Simulation summary

According to DFT-HSE06, Au₃NbS₃Te (#160) has a theoretical energy band gap of 1.4 eV.

According to DFT-r2SCAN, YScRhNi (#216) has a λ_e-ph of 0.230 and a mean free path of electrons at 300 K of 11.94 nm.

According to EAM (force field), TiNi₂ (#227) (uniaxial [001] strain of -0.8%) has a lowest q = 0 optical phonon frequency ν_opt (minus sign if imaginary) of 81.23 cm^-1.

According to DFT-PBEsol, BaCaZnIn (#216) has a bulk resistivity at room temperature of 58 μΩ cm.

According to DFT-r2SCAN, CsH2I (Pmmn) (+2.4% biaxial strain in the (001) plane, other dimensions held) has a lowest q = 0 optical phonon frequency ν_opt (minus sign if imaginary) of -153.1 cm^-1, a mean high-frequency relative permittivity of 2.571 and a mean long-wavelength refractive index of 1.603.

At the DFT-r2SCAN level, AuCd-type MoIr (uniaxial [001] strain of -3%) shows a theoretical energy band gap of 0.0 eV. Measurements on unstrained MoIr (Pmma) find a band gap of 0 eV (a metal, no gap).

At the DFT-HSE06 level, beta-Sn (#141) (-2% (110) biaxial strain) shows a lowest q = 0 optical phonon frequency ν_opt (minus sign if imaginary) of 46.52 cm^-1.

According to DFT-HSE06, SrLa2S2F4 (I4/mmm) has an a of 4.054 angstrom, a c of 19.79 angstrom, a density of 5.162 g/cm^3 and an average distance from each atom to its closest neighbor of 2.609 angstrom.

According to SCAN, Be₂Au (#227) has an electronic DOS in a window of about ±0.2 eV centered on the Fermi energy of 0.119 states/eV per atom.

According to DFT-PBEsol, Sr₃ZnN₂O (#123) has a lowest q = 0 optical phonon frequency ν_opt (minus sign if imaginary) of 86.07 cm^-1.

According to SevenNet-0 (machine-learned potential), GaAl₃P₂Bi₂ (#160) has a ΔE_f of -0.1 eV/atom.

At the DFT-PBEsol level, Pt₂Au₃ (#166) (-2% (0001) biaxial strain) (remark: without LO-TO splitting) shows a highest Γ-point phonon frequency of 162 cm^-1.

According to PET-OMAD-S (machine-learned potential), Ag₂CdSnS₂Se₂ (#42) has a bulk modulus K of 55 GPa.

According to DFT-PBEsol, SrOs₂O₆ (#162) has an average volume per atom of 14 A^3/atom.

At the DFT-HSE06 level, Ni₂SnSb (#187) (remark: doubtful: it includes the strain energy of another functional's geometry) shows a ΔE_f of -0.3 eV/atom.

At the BEEF-vdW level, Ca₃Pd₆Sn₂Pb (#12) shows an electronic DOS in a window of about ±0.4 eV centered on the Fermi energy of 0.475 states/eV per atom.